K3TaTe4 (space group I-43m, No. 217); DFT (PBEsol) (remark: doubtful); average high-frequency dielectric constant 5.884; long-wavelength index of refraction (isotropic average) 2.426
In3AuO6 (space group P-1); SOGGA11; average high-frequency dielectric constant 5.643; long-wavelength index of refraction (isotropic average) 2.376
HgCdSTe (space group R3m), on the lattice of HgZnSTe; r2SCAN meta-GGA; computed band gap 0.00 eV
Ga5AlSb4As2 (space group P3m1); MACE-MPA-0 (machine-learned potential); K_0 42 GPa
RuAsP (space group Pmn21, No. 31); rev-vdW-DF2; orientationally averaged effective hole mass (harmonic average) 0.309 m0
IrCo2Al3 (space group Cmmm); PET-OMat-S (machine-learned potential); formation energy per atom -0.71 eV/atom
Ag3Cu (space group I4/mmm, No. 139); PET-OMat-S (machine-learned potential) (remark: without LO-TO splitting); highest-frequency Γ mode without LO–TO splitting 172 cm⁻¹
LaYAuGe (space group Amm2, No. 38); DFT (PBEsol); mean density of states in a window of roughly ±0.2 eV centred on E_F 0.720 states/eV per atom; Fermi velocity averaged over the Fermi surface 2.736 10⁵ m/s; Hill-averaged shear modulus G_H 32.32 GPa; E_VRH 84.83 GPa; unscreened plasma energy averaged over polarisation directions 2.658 eV; ρ × λ (directional average) 23.16 10⁻¹⁶ Ω m²